Computed values

Task: estimate the r²SCAN+rVV10 result for a C atom (in C8H8O2Ru; bonded to H, 2 C and Ru; one of 4 alike) of the adsorbed product of the step Ru(chd)(CO)3 → Ru(chd)(CO)2* + CO (chd = 1,3-cyclohexadiene) on (101) surface of α-cristobalite SiO2 with a single-silanol density of 4.9 nm⁻² (at a coverage of 0.61/nm²) (remark: the product may have lower forms).
Answer: C–H bond length 1.09 Å, shortest C–C bond 1.45 Å, max. C-C bond distance 1.52 Å, C–Ru bond length 2.12 Å and height above the topmost non-hydrogen atom of the adsorbate-free surface 3.6 Å